crystal, space group, theory, DOS at E_F [per eV per atom]
TiTa2Ir9, P4/mmm, r2SCAN, 0.41
CoLa₂N₂, No. 139, r2SCAN, 0.34
BaAu2In5, C2/m, r2SCAN, 0.34
MnPd4Al, Cmmm, r2SCAN, 0.28
IrY₇Se₅, No. 36, r2SCAN+rVV10, 0.39
VMn6Ge, P4/mmm, r2SCAN, 0.72
AcY₂LaSe₄, No. 10, r2SCAN+rVV10, 0.45
RhNi₄Sc, No. 216, r2SCAN, 1.01